{"compound": "CsSnAs", "space_group": "C2/m", "method": "r²SCAN+rVV10", "volume [Å³/atom]": 34}
{"compound": "orthorhombic Hf₂ZrIr₃", "space_group": "Cmmm, no. 65", "method": "r2SCAN meta-GGA", "interband ε2 (0.5 eV)": 59, "interband ε2 (0.75 eV)": 46, "interband ε2 (1 eV)": 34, "interband ε2 (1.25 eV)": 23, "interband ε2 (1.5 eV)": 20, "interband ε2 (2 eV)": 15}